First-principles data

Formula; Symmetry; Case; Method; Result
Nb2Co; I4/mcm, no. 140; (110) biaxial strain, ε = +3%; AM05; volume per atom 15.5 Å3/atom
Ru2PtAl3; Cmmm, no. 65; under an applied pressure of 1.5 GPa; MS-B86bl; volume per atom 13.4 Å3/atom
Sr3Al2As3P; C2, no. 5; +2.4% strain along the [100] axis, no transverse cell relaxation; PET-OMat-S (machine-learned potential); lowest zone-centre optic mode frequency (negative when imaginary) 53.72 cm⁻¹
CsAuC2; P4/mmm, no. 123; -; LDA; volume per atom 27.2 Å3/atom
Be2Zn3S5; R3m; -; HSE06; calculated minimum direct energy gap 4.059 eV
KLi2BN2; I4/mmm, no. 139; -; PBEsol; volume per atom 11.5 Å3/atom
Li2InAlSe3S; Cm; -; r²SCAN+D3(BJ)-ATM; formation energy referenced to the I-42m phases of Li2InAlSe4 and Li2InAlS4 2.436 meV per atom
Pb2Sb2O7; Imma, no. 74; -; r2SCAN; mh* (harmonic average over directions) 1.612 m₀